{"formula": "wurtzite AlN", "sg": "P63mc", "case": "Zn on Al's site next to Zn on Al's site, charge +1, spin 3/2, about Cs symmetry, nucleus: Al with 4 N at 1.87 to 1.91 Å, 1.91 Å from the atom with the most spin, mean of 2 alike, the lower in isotropic coupling's size of 2 such", "xc": "PBEsol on HSE06 geometries", "remark": "the isotropic part lacks core polarization", "isotropic ²⁷Al HFCC [MHz]": -5.23, "²⁷Al dipolar hyperfine coupling b (A∥ = a_iso + 2b) [MHz]": 0.33}